DFT results

Within r²SCAN, the V-C pair (V on Cu's site and interstitial C) in Cu (Fm-3m) (108-site supercell, 4.06 Å apart, sharing 1 host neighbour, C beside 6 Cu) is found to have a magnetic moment of V of 2.04 μB and a magnetic moment of C of 0.00 μB.